| Compound | System | Theory | Remark | TS energy vs. gas-phase reactant [eV] |
|---|---|---|---|---|
| reaction Rh(CH2CHCHCH2)(Cp)* → Rh(Cp)* + CH2CHCHCH2* on Rh(111) precovered with 5.7 NH per nm² | lateral cell area: 1.57 nm² | RPBE//rev-vdW-DF2 | the barrier may be too high, as the path starts above the reactants' lowest state; the saddle has no imaginary mode on a rigid slab; DFT didn't follow the whole path | 2.46 |
| dmbd (2,3-dimethylbutadiene) H-loss step Ru(dmbd)(CO)3* → Ru(CH3C(CH2)C(CH2)CH2)(CO)3* + H* on Ru(10-15) precovered with 5.9 NH per nm² | 1.69 nm² cell, dmbd: 2,3-dimethylbutadiene | optB88-vdW//rev-vdW-DF2 | the same calculation in rev-vdW-DF2 missed its lab check on clean surfaces' barriers; the barrier may be far too high, as the path may not begin at the reactant's lowest pose; the layer rearranges into a higher form than its reference, and a lower one may exist; the search may have missed a lower arrangement of the layer; further bonds break past the saddle | -2.57 |